Computed values

hybrid DFT (HSE06) gives a neutral vacancy on the nickel sublattice (v_{Ni}) (next to 5 Si and 3 V) in VNi2Si3 (#160) (24-atom cell) a density of states within about 0.4 eV of the Fermi energy of 0.289 states/eV per atom.